DFT results

Calculations on Ba31CaTi7SiN32 (P1) with r2SCANh yield an average volume per atom of 20.8 A^3/atom.

Calculations on a (01-12)-oriented surface of NaNbO3 (R3c) with DFT-PBEsol yield a γ_surf of 0.83 J/m2.

Calculations on O7Si4Te (P-62c) with DFT-r2SCAN yield a K0 of 17 GPa.

With DFT-r2SCAN, we obtain for the (010) surface of Ca4Ti3O10 (P21/c) a γ_surf of 1.04 J/m2.

With DFT-r2SCAN, we obtain for O6Sr3Zr2 (Cmc21) a net magnetic moment μ of 0.00 μB per atom.

With DFT-r2SCAN, we obtain for Ge2Ni2Tm (I4/mmm) an enthalpy of formation of -0.70 eV/atom.

Calculations on a (01-1)-oriented surface of Bi2Cs4O5 (P-1) with r2SCAN+rVV10 yield a γ_surf of 0.24 J/m2.

With r2SCAN, for its lowest face, we obtain for O12Sb5Y3 (I-43m) a surface energy of 0.88 J/m2.